Computed values

compound	space group	experiment	method	result
B₂FKO₃	P321	-	DFT (r2SCAN)	density 2.64 g/cm^3; energy relative to the most stable decomposition products 15 meV/atom; cohesive energy (E_coh) 5.95 eV/atom
lithium aluminum disulfide (LiAlS₂)	Pmc2₁	-	r2SCAN+rVV10	density 2.09 g/cm^3; energy relative to the most stable decomposition products 11 meV/atom; cohesive energy (E_coh) 4.34 eV/atom
AuTaTe₃	Cmcm	-	DFT-PBE	density 9.63 g/cm^3; energy relative to the most stable decomposition products 70 meV/atom; cohesive energy (E_coh) 3.89 eV/atom; total DOS at the Fermi energy 0.148 per eV per atom
AlLiO₆V₄	P-31m	-	r2SCAN+U	density 4.98 g/cm^3
Li₆Pt₂Sn	R-3m	-	DFT (r2SCAN)	density 6.93 g/cm^3; energy relative to the most stable decomposition products 9 meV/atom; cohesive energy (E_coh) 3.21 eV/atom; total DOS at the Fermi energy 0.19 per eV per atom
LuHfS2	P63/mmc	-	DFT-PBE	density 9.42 g/cm^3; energy relative to the most stable decomposition products 58 meV/atom; cohesive energy (E_coh) 5.77 eV/atom; total DOS at the Fermi energy 0.18 per eV per atom
CrN₂W	Amm2	-	DFT (r2SCAN)	density 10.77 g/cm^3; energy relative to the most stable decomposition products 40 meV/atom; cohesive energy (E_coh) 5.88 eV/atom
AcNbO₄	P2/c	-	DFT (r2SCAN)	density 7.20 g/cm^3; energy relative to the most stable decomposition products 23 meV/atom; cohesive energy (E_coh) 6.95 eV/atom
AsP₂SbSe₆	Cm	-	vdW-DF-cx	density 5.30 g/cm^3; energy relative to the most stable decomposition products 21 meV/atom
B₄NiNp	Pbam	-	DFT (r2SCAN)	density 9.68 g/cm^3; cohesive energy (E_coh) 6.13 eV/atom; total DOS at the Fermi energy 0.36 per eV per atom
GdInPt₄	F-43m	-	DFT (r2SCAN)	density 15.89 g/cm^3; energy relative to the most stable decomposition products 9 meV/atom; cohesive energy (E_coh) 5.72 eV/atom; total DOS at the Fermi energy 0.55 per eV per atom
KO₅TaTi	P2₁/m	-	r2SCAN+U	density 4.74 g/cm^3; energy relative to the most stable decomposition products 73 meV/atom
Ba₂CoO₃	Cmcm	-	r2SCAN+U	density 5.61 g/cm^3
fluor-topaz (Al₂F₂O₄Si)	-	density 3.52 g/cm³ (topaz, single crystal, 298 K)	DFT (r2SCAN)	density 3.56 g/cm^3; energy relative to the most stable decomposition products -46 meV/atom; cohesive energy (E_coh) 6.20 eV/atom
double perovskite MnO₆ReSr₂	-	-	DFT (r2SCAN)	density 6.77 g/cm^3; energy relative to the most stable decomposition products 1 meV/atom; cohesive energy (E_coh) 5.64 eV/atom; total DOS at the Fermi energy 0.20 per eV per atom
LiTiOsSi	F-43m	-	DFT-PBE	density 8.43 g/cm^3; cohesive energy (E_coh) 5.47 eV/atom; total DOS at the Fermi energy 1.15 per eV per atom
Cu2B2S3	C2/m	-	DFT-PBE	density 4.00 g/cm^3; energy relative to the most stable decomposition products 60 meV/atom; cohesive energy (E_coh) 4.35 eV/atom
AgLu₂NbO₆	Pnnm	-	DFT (r2SCAN)	density 7.99 g/cm^3; energy relative to the most stable decomposition products 60 meV/atom; cohesive energy (E_coh) 6.49 eV/atom
CsF₆Mn₂	Imma	-	r2SCAN+U	density 3.97 g/cm^3; energy relative to the most stable decomposition products 0 meV/atom
As4Te3	R-3m	-	r2SCAN+rVV10	density 6.10 g/cm^3; cohesive energy (E_coh) 2.77 eV/atom; total DOS at the Fermi energy 0.099 per eV per atom
cesium hexachloroselenate (Cs₂SeCl₆)	Fm-3m	-	r2SCAN+rVV10	density 3.48 g/cm^3; energy relative to the most stable decomposition products -120 meV/atom; cohesive energy (E_coh) 2.80 eV/atom
CaB2O4	P21/c	CaB2O4 (II, Pccn): density 2.885 g/cm³ (high-pressure form)	DFT (r2SCAN)	density 3.24 g/cm^3; cohesive energy (E_coh) 6.61 eV/atom
Cl₄MnRb	P2/c	-	r2SCAN+U	density 2.62 g/cm^3; energy relative to the most stable decomposition products 66 meV/atom
Au₈InPt	Cmmm	-	DFT (r2SCAN)	density 17.86 g/cm^3; energy relative to the most stable decomposition products 28 meV/atom; cohesive energy (E_coh) 3.64 eV/atom; total DOS at the Fermi energy 0.28 per eV per atom
clinopyroxene Ge₂NaO₆Sc	-	-	DFT (r2SCAN)	density 4.14 g/cm^3; energy relative to the most stable decomposition products -29 meV/atom; cohesive energy (E_coh) 5.42 eV/atom
I₇SeTa₃	P3m1	-	r2SCAN+D3	density 7.35 g/cm^3; energy relative to the most stable decomposition products -17 meV/atom
CuFe₂KS₄	Pc	-	DFT (r2SCAN)	density 3.31 g/cm^3; cohesive energy (E_coh) 3.93 eV/atom
beta-titanium trichloride	P6₃/mcm	TiCl3 (hexagonal): density 2.64 g/cm³ (298 K)	r2SCAN+U	density 2.41 g/cm^3; energy relative to the most stable decomposition products 29 meV/atom
AsFeP	P2/m	-	DFT (r2SCAN)	density 6.49 g/cm^3; energy relative to the most stable decomposition products 62 meV/atom; cohesive energy (E_coh) 3.88 eV/atom
LiGaB2O5	P1	-	DFT (r2SCAN)	density 2.56 g/cm^3; energy relative to the most stable decomposition products 118 meV/atom; cohesive energy (E_coh) 5.78 eV/atom
Cl₇Cr₃K₄O₆	P-1	-	DFT (r2SCAN)	density 2.16 g/cm^3; cohesive energy (E_coh) 3.84 eV/atom
AgF₁₆Mo₂Zn	I4/m	-	r2SCAN+U	density 3.04 g/cm^3; energy relative to the most stable decomposition products 82 meV/atom; total DOS at the Fermi energy 0.26 per eV per atom